Simulation summary

yttrium hafnium nitride Y5Hf3N8 [R-3m, No. 166], neutral N-site vacancy (next to 3 Hf and 3 Y), 32-atom cell by WC => average DOS within approximately ±0.4 eV of the Fermi level 0.227 states/eV per atom
ordered Mg3In0.5Al0.5 [P4/mmm, No. 123] by HLE17 => average DOS within approximately ±0.4 eV of the Fermi level 0.410 states/eV per atom
Ni-In compound Ni3In [P6_3/mmc, No. 194] by OFR2 => average DOS within approximately ±0.4 eV of the Fermi level 1.054 states/eV per atom, DOS spin polarization near EF -25.03 %, maximum local spin moment 0.210 μ_B
Mo-Ir-Al compound MoIr2Al8 [Immm, No. 71] by mTASK => average DOS within approximately ±0.4 eV of the Fermi level 0.206 states/eV per atom